Within PET-MAD-S 1.6 (machine-learned potential), Br2Cs3H [P-6m2, hexagonal] is found to have a formation enthalpy of -1.5 eV per atom.
GeN8Si5 [Pm, monoclinic] (uniaxially strained by +2% along [010]) was studied in DFT (PBEsol), where its atomic volume equals 11 Å³/atom.
Within HSE06@PBE, NbO5Ta [P2/m, monoclinic] (+1.5% [001]/[010] shear strain) is found to have a theoretical Eg^dir of 3.838 eV.
Within PET-MAD-S 1.6 (machine-learned potential), TaCoAl10 [R-3] is found to have an atomic volume of 15 Å³/atom.
In7Ga [Cmmm] (-0.75% uniaxial strain along [100]) was studied in PET-OMat-S (machine-learned potential), where its strain energy equals 0.069 meV atom⁻¹ and its uniaxial normal stress (compression negative) equals -0.113 GPa.
CdMg3O4 [Pm-3m, cubic] (biaxial ε∥ = -0.5%, (111) plane) was studied in MACE-MPA-0+D3(BJ) (machine-learned potential), where its atomic volume equals 11 Å³/atom.
La2O6PbSn [R-3, rhombohedral] was studied in DFT (PBE), where its lowest optical-branch frequency at the BZ center (negative for an imaginary mode) equals 73.79 cm⁻¹.
O2PbSn [Cmc2_1, orthorhombic] (biaxial ε∥ = +3%, (001) plane) was studied in HSE06@PBE, where its theoretical Eg^dir equals 2.474 eV.
CGePbSn [P3m1, trigonal] was studied in SevenNet-l3i5 (machine-learned potential), where its elastic constant C44 equals 6.93 GPa, its VRH Poisson's ratio equals 0.372, its longitudinal wave velocity of the polycrystalline aggregate equals 3.043 km s⁻¹, its shear sound speed (polycrystalline) equals 1.375 km s⁻¹ and its Debye temperature derived from elastic moduli equals 162.8 K.
Within DFT (PBE), Co2MoSi2Ti [Pmn2_1, orthorhombic] is found to have a density of states N(E) averaged over approximately EF ± 0.4 eV of 0.661 states/eV per atom.
Within DFT (PBEsol), ZrCd2 [Fd-3m] (on the lattice of ZrZn2) is found to have a VRH Poisson's ratio of 0.340, a longitudinal wave velocity of the polycrystalline aggregate of 6.274 km s⁻¹, a shear sound speed (polycrystalline) of 3.091 km s⁻¹ and a Debye temperature derived from elastic moduli of 409.1 K.
Within LAK, HNi2 [R-3m, rhombohedral] (uniaxially strained by +1% along [0001]) (remark: doubtful) is found to have an atomic volume of 8 Å³/atom.
AsNbPTa [P3m1, trigonal] was studied in RPBE (remark: doubtful), where its mean Fermi velocity ⟨vF⟩ equals 2.928 10⁵ m/s.
AlAsGa2P2 [I-4m2, tetragonal] was studied in DFT (PBEsol), where its compression modulus equals 80 GPa.
CoFe2Ni [Amm2, orthorhombic] was studied in DFT (PBE), where its atomic volume equals 11 Å³/atom.
Within WC, GeIr8Si7 [Cm, monoclinic] is found to have a density of states N(E) averaged over approximately EF ± 0.4 eV of 0.447 states/eV per atom.